Q: What does r²SCAN give for interstitial H at the Σ3 (111)[1-10] symmetric tilt grain boundary in fluorite NiSi2 (most stable site, solute coverage of 1 atom per 0.88 nm²)?
A: The distance from the H solute to the nearest Ni atom is 1.53 angstrom, the distance from the H solute to the nearest Si atom is 1.81 angstrom, the net Bader charge of the H solute is -0.32 e and the Voronoi volume V_V of solute H is 13.7 Å³.

Task: estimate the r²SCAN result for NiAl(110) / SiO2(0001) α-quartz (O-terminated) coincidence interface containing interstitial H (site of lowest segregation energy, one solute atom per 1.74 nm², near-coincidence match of 15:8 surface cells, in-plane rotation 30°, misfit accommodated by straining SiO2 2.9% and 0.8%) (remark: an idealized interface, with no sites tried inside the SiO2; the partner has distorted).
Answer: distance from the H solute to the nearest Ni atom 1.60 angstrom, net Bader charge of the H solute -0.29 e and Voronoi volume V_V of solute H 13.9 Å³